At (Cmce), sheet, 4 layers; MGGAC; theoretical energy gap: 1.4 eV
Mg2GeO4 (Pbam), (010) surface, 4.5 Å film; HSE06; theoretical energy gap: 4.5 eV; vs measured: Mg2GeO4 (spinel, Fd-3m): optical gap = 5.1 eV (film, spectroscopic ellipsometry)
AuIn (P63/mmc), (10-10) surface, 3.7 Å film; HSE06; theoretical energy gap: 0.0 eV; vs measured: bulk AuIn (phase not stated): band gap = 0 eV (a metal, no gap)
Pb6MgS7 (C2/m), (100)-oriented surface, 12.9 Å film; HSE06; theoretical energy gap: 1.9 eV
Al2GaAs3 (Cmc2_1), (110)-oriented surface, 12.0 Å film; HSEsol; theoretical energy gap: 2.1 eV
NbSmNaKO5 (P4/nmm), (100)-oriented surface, 5.6 Å film; PBEsol; theoretical energy gap: 0.0 eV
CdMg2S2Se (Cmc2_1); HISS; theoretical energy gap: 3.9 eV
Ru3Nb (I4/mmm), (100)-oriented surface, 3.8 Å film; HSE03; theoretical energy gap: 0.0 eV; vs measured: bulk Ru3Nb (phase not stated): band gap = 0 eV (a metal, no gap)